Simulation summary

InGaZnO4 (amorphous), Zn atom (neighbours O at 1.98, 1.99 and 2.00 Å; H at 1.60 Å; nearest metal Zn at 2.75 Å; 1.6 Å from the defect) at an O vacancy holding one H (charge -1; as H on metal; the missing O was bonded to 1 Ga and 3 Zn; nearest metals Zn at 1.8 Å, Zn at 1.9 Å, Zn at 2.0 Å, Ga at 3.0 Å and In at 3.3 Å) by DFT-r2SCAN (remark: not checked against measurements; a learned potential made the glass; it may ionize in a larger cell; metals trap two of the electrons, and in HSE06 such forms are almost never as stable as charge +1; without the cell's charged background, about 0.2 eV higher per unit of positive charge; with the core hole its sign may differ) => initial-state contribution to the Zn 1s binding energy shift from the average over Zn atoms in the defect-free film 0.64 eV, initial-state ΔBE(Zn 1s) vs. the same atom without the defect 0.45 eV
H:Si0.5Ge0.5(100)-(2×1) with both atoms of every dimer singly H-terminated, C atom (bonded to 2 N, and to Si of the surface) of intact adsorbed 1,3-dimethylimidazol-2-ylidene, at a coverage of 0.82/nm² by r2SCAN+rVV10 (remark: one random arrangement of the alloy; at best metastable, as a reacted form is lower; a bond of the surface opens) => distance from C to its nearest bonded N neighbour 1.35 Å, maximum C–N bond length 1.36 Å, adsorbate–substrate bond distance d(C–Si) 1.92 Å, height h above the top non-H atom of the adsorbate-free slab 1.8 Å
second transition state in the aqueous cleavage of the Si-O bond of Si(OSiH3)F2-OSiH3 (a cluster model of SiO2) by HF with H3PO4, 3 further explicit waters, etchant at 1 mol/L, its parts already together, associative path; at this point: H transfer by ωB97M-V/SMD//B3LYP-D4 => Wiberg bond order (WBO) of the silicon–oxygen bond to the leaving group 0.46, charge of the central Si in Knizia's intrinsic atomic orbital scheme 2.02 e, leaving-oxygen IAO charge -0.90 e
amorphous Si3N4 with 4.3 NH2 and 4.3 NH per 100 Å² of surface, bis(ethylbenzene)molybdenum adsorbed on a full inhibitor layer of butanal (bound by butanal → C4H8O*; 0.9 per nm²), lateral cell area: 1.16 nm² by transition-state theory on optB88-vdW//r2SCAN+rVV10 (remark: not checked against measurements; crowded by its periodic images; one patch of a glass that a learned potential made; the slab has a lower form; with estimated vibrations) => Arrhenius activation energy for molecular desorption (250 °C) 1.26 eV, log10(k_des/s⁻¹) for molecular desorption at 150 °C 3.4, log10(k_des/s⁻¹) for molecular desorption at 250 °C 6.3, log10(k_des/s⁻¹) for molecular desorption at 350 °C 8.2
Al1 N1 (#186), ordered alloy with B substituting for 1 of 8 Al atoms, wurtzite phase, neutral Al7BN8 cell with P3m1 symmetry, sheared on the (10-10) plane in the [-12-10] direction, all other stresses relaxed to zero by RPBE => Cauchy shear stress τ under 1.4% shear deformation 1.79 GPa, Cauchy shear stress τ under 3.5% shear deformation 4.43 GPa, Cauchy shear stress τ under 7% shear deformation 8.57 GPa, Cauchy shear stress τ under 8.8% shear deformation 10.4 GPa, Cauchy shear stress τ under 10.5% shear deformation 12.2 GPa, Cauchy shear stress τ under 12% shear deformation 13.4 GPa
H interstitial near the amorphous Al2O3/amorphous InGaZnO4 interface, 1.7 Å deep in the amorphous InGaZnO4 measured from interface #1, number of bonds: 1 to O for charge +1 e, 2 to In for charge -1 e by TASK (remark: one site in one model; the glass itself may hold the carrier; its depth differs with its charge; the same calculation in HSE06 missed its lab check) => (+1/-1) charge transition level above the a-InGaZnO4 VBM 2.19 eV
surface reaction SiF4* → SiF3* + F* on the Si-terminated PtSi(011) surface (axes b < a < c) by rev-vdW-DF2 (remark: not checked against measurements) => ΔE_rxn (species adsorbed separately) -1.10 eV
amorphous In-Ga-Zn oxide (In:Ga:Zn = 1:3:2), O atom (neighbours Ga at 1.92 Å (which has 4 O), Ga at 1.97 Å (4 O), In at 2.18 Å (5 O); 2.51 Å from the defect) at an O vacancy (charge +2; the missing O was bonded to 1 In and 2 Ga; nearest metals Ga at 2.3 Å, In at 2.3 Å, Ga at 2.8 Å, Ga at 3.2 Å and Ga at 3.2 Å) by LAK on r2SCAN geometries (remark: such values missed their lab check; a learned potential made the glass) => ¹⁷O quadrupole coupling C_Q (eQV_zz/h) 5.93 MHz, electric field gradient asymmetry parameter 0.58
bare α-Al2O3(0001), Cl atom (bonded to Hf, and to Al of the surface; Cl-Hf 2.56 Å, Cl-surface Al 2.29 Å) of intact adsorbed HfCl4, coverage 0.73 per nm² by HSE06 ΔSCF on r2SCAN+rVV10 geometries (remark: not checked against measurements; at best metastable, as a reacted form is lower) => Cl 2p3/2 binding energy minus that of Cl bonded to Hf in gaseous HfCl4 -1.00 eV
MoCl4_ads → MoCl3_ads + Cl_ads on silicon-terminated Mo3Si(110) by optB88-vdW//rev-vdW-DF2 (remark: this method puts whole depositions too far uphill) => ΔE_rxn (species adsorbed separately) -0.40 eV
the reaction CHCHCHCCHO* + O* → CCHCHCCHO* + OH* on Ir(111) by rev-vdW-DF2 (remark: this method missed its lab check) => Ea relative to separately adsorbed reactants 1.46 eV
the reaction Ta(NH2)(HI)* → Ta(NH2)* + HI* on N-terminated ε-TaN(10-11) by r2SCAN+rVV10//rev-vdW-DF2 (remark: the same calculation in rev-vdW-DF2 missed its lab check) => activation energy from the adsorbed reactant 0.35 eV
amorphous In-Ga-Zn-O (In:Ga:Zn = 1:4:1), O atom (bonded to 3 Ga; 3.16 Å from the defect) at an O vacancy holding two H (charge 0; as two H on metals; the missing O was bonded to 1 In and 2 Ga; nearest metals Ga at 2.1 Å, Ga at 2.4 Å, In at 2.5 Å, Ga at 2.9 Å and Ga at 3.3 Å) by HSE06 on r2SCAN geometries (remark: such values missed their lab check; a learned potential made the glass) => ¹⁷O quadrupole coupling C_Q (eQV_zz/h) 5.05 MHz
CC(CF3)O adsorbed on Rh(211) by r2SCAN+rVV10//rev-vdW-DF2 (remark: the same calculation in rev-vdW-DF2 missed its lab check; the slab's lower magnetic state isn't used) => formation energy relative to CH4(g), H2O(g), HF(g) and H2(g) 4.63 eV
rock-salt MgO, complex formed by boron substituting for magnesium and an oxygen monovacancy, Cs-symmetric defect, net charge +3 by DFT-r2SCAN => mean B–O distance (defect B to 3 O neighbours) 1.405 Å, total spin moment m_spin 0 μB
surface reaction MoO2Cl2_ads + Si_ads → MoO2Cl_ads + SiCl_ads on Si-terminated tetragonal MoSi2(112) by optB88-vdW//rev-vdW-DF2 (remark: the same calculation in rev-vdW-DF2 missed its lab check; the surface itself rearranges) => Ea relative to separately adsorbed reactants 0.65 eV